First-principles data

rev-vdW-DF2 run on rhombohedral Pt₃Se₄ in R3̄m, no. 166 finished: volume = 20.1 Å3/atom